Calculated properties

HfTiSi8C10 (Cm) by PBEsol -> hole effective mass (harmonic mean over directions) 0.810 m_e
aluminum metaphosphate (AlP₃O₉) (Cc) by PBE -> hole effective mass (harmonic mean over directions) 3.010 m_e